With r²SCAN+rVV10//rev-vdW-DF2, we obtain for adsorbed HCOOH on Ru(10-15) bearing 1.2 preadsorbed 2,4-dimethylpentadienyl (dmpd) groups per nm² (1.69 nm² cell, dmpd: 2,4-dimethylpentadienyl) (remark: the same calculation in rev-vdW-DF2 missed its lab check on clean surfaces) an adsorption energy (negative if bound) of -1.45 eV.